hybrid DFT (HSE06) gives rhombohedral Ba$_2$BiO$_6$Ta a lattice constant a of 6.079 Å, a lattice constant c of 14.70 Å, a density of 8.057 g/cm³, a mean distance to the nearest neighbour of 2.172 Å, a shortest distance from O to its first shell of neighbours of 1.993 Å and a longest distance from O to its first shell of neighbours of 1.993 Å. DFT (r2SCAN) gives Al$_2$O$_7$Ti$_2$ (space group C2/c) (under 3 GPa) a lattice constant a of 6.592 Å, a lattice constant b of 7.933 Å, a lattice constant c of 10.16 Å, a density of 3.442 g/cm³, a mean distance to the nearest neighbour of 1.779 Å and a shortest distance from O to its first shell of neighbours of 1.747 Å.